Computed values

Compound & Space group & Case & Method & Remark & Result \\
\hline
germanium (Ge) & - & Ag_Ge, net magnetization 1 μB (q = 0), 2 μB (q = -1) & HISS & the spin is unsure; such values missed their lab check & Franck–Condon relaxation energy in charge state 0 after a vertical transition from charge state -1 0.07 eV; HR factor, q = 0, starting at the q = -1 geometry 6.8; ħΩ (charge 0, 0/-1 configuration coordinate) 11 meV; Franck–Condon relaxation energy in charge state -1 after a vertical transition from charge state 0 0.08 eV; HR factor, q = -1, starting at the q = 0 geometry 6.6; ħΩ (charge -1, 0/-1 configuration coordinate) 12 meV \\
monoclinic hafnia & P21/c & As_O, O sublattice position coordinated by 3 Hf atoms, mean separation 2.08 Å, total spin magnetization 1 μB (charge state +2), 0 μB (charge state +1), metastable state of the +1 defect & r2SCAN & it has rearranged away from the named sites; one charge is never the lowest (negative U); such values missed their lab check & Franck–Condon relaxation energy in charge state +2 after a vertical transition from charge state +1 0.86 eV; HR factor, q = +2, starting at the q = +1 geometry 22; ħΩ (charge +2, +2/+1 configuration coordinate) 32 meV; Franck–Condon relaxation energy in charge state +1 after a vertical transition from charge state +2 0.89 eV; HR factor, q = +1, starting at the q = +2 geometry 22; ħΩ (charge +1, +2/+1 configuration coordinate) 32 meV \\
InGaZnO4 & P2/m & vacancy of O, with its cations ordered, on the O site with 1 Ga + 3 In neighbours at a mean 2.15 Å, net spin 0 μB at charge +2 and 1 μB at charge +1, in a metastable form at charge +1 & HISS & one charge is never the lowest (negative U); from an extrapolated curve; such values missed their lab check & Franck–Condon relaxation energy in charge state +1 after a vertical transition from charge state +2 0.95 eV; HR factor, q = +1, starting at the q = +2 geometry 36 \\
4H-silicon carbide & - & H_i–C_Si, h configuration on the Si sublattice, M(q = +1) = 0 μ_B, M(q = 0) = 1 μ_B, with the q = +1 state metastable & HSE06 & such values missed their lab check & Franck–Condon relaxation energy in charge state +1 after a vertical transition from charge state 0 0.34 eV; HR factor, q = +1, starting at the q = 0 geometry 3.9; ħΩ (charge +1, +1/0 configuration coordinate) 79 meV; Franck–Condon relaxation energy in charge state 0 after a vertical transition from charge state +1 0.33 eV; HR factor, q = 0, starting at the q = +1 geometry 3.8; ħΩ (charge 0, +1/0 configuration coordinate) 77 meV \\
cubic carbon (C) & Fd-3m & Hf_C, net magnetization 0 μB (q = 0), 1 μB (q = -1) & HSE06 & such values missed their lab check & Franck–Condon relaxation energy in charge state 0 after a vertical transition from charge state -1 0.05 eV; HR factor, q = 0, starting at the q = -1 geometry 2.7; ħΩ (charge 0, 0/-1 configuration coordinate) 19 meV; Franck–Condon relaxation energy in charge state -1 after a vertical transition from charge state 0 0.64 eV; HR factor, q = -1, starting at the q = 0 geometry 35; ħΩ (charge -1, 0/-1 configuration coordinate) 18 meV \\
wurtzite CdSe & P63mc & interstitial Ni & r²SCAN+rVV10 with HSE06 band edges & a lower state may be missing; a charge may not be stable; unreliable, as a larger cell changes the relaxation energy greatly & Franck–Condon relaxation energy on electron trapping by the +2 charge state 0.27 eV \\
α-quartz SiO2 & P3221 & Hg on Si's site, net spin 0 μB at charge 0 and 1 μB at charge -1, in a metastable form at charge -1 & DD-r²SCAN & a lower electronic state was found; such values missed their lab check & Franck–Condon relaxation energy in charge state 0 after a vertical transition from charge state -1 3.96 eV; Franck–Condon relaxation energy in charge state -1 after a vertical transition from charge state 0 5.35 eV \\
beta-silicon nitride & P63/m & Nb_Si, net magnetization 0 μB (q = +1), 1 μB (q = 0) & HISS & such values missed their lab check & Franck–Condon relaxation energy in charge state +1 after a vertical transition from charge state 0 0.78 eV; HR factor, q = +1, starting at the q = 0 geometry 11; ħΩ (charge +1, +1/0 configuration coordinate) 59 meV; Franck–Condon relaxation energy in charge state 0 after a vertical transition from charge state +1 0.77 eV; HR factor, q = 0, starting at the q = +1 geometry 12; ħΩ (charge 0, +1/0 configuration coordinate) 57 meV \\